Calculated properties

Crystal; Case; Functional; Remark; Transition level above valence band of monoclinic HfO2 (0/-1) [eV]
V_O + F near the interface of m-HfO2(001) on amorphous SiO2; 0.8 Å from interface 2, on the monoclinic HfO2 side; HISS; "one site in one model; includes a wider rearrangement of the stack; the same calculation in HSE06 missed its lab check"; 5.91